First-principles data

Compound, Symmetry, System, Theory, Remark, Result
amorphous In-Zn oxide (In:Zn = 1:2), -, "O atom (bonded to 2 In and 2 Zn at 1.95 to 2.36 Å), defect-free, quenched sample 1", LAK on r²SCAN geometries, "such values missed their lab check; a learned potential made the glass; the sign means little, as η is near 1", ¹⁷O quadrupole coupling constant (C_Q) 1.19 MHz
hafnium disilicide, #63, Si_i, r²SCAN + transition-state theory with r²SCAN vibrations, this method missed its lab check on diffusion in compounds, "log10 Dd ∥ c (defect diffusivity in cm²/s, T = 300 °C) -9.2"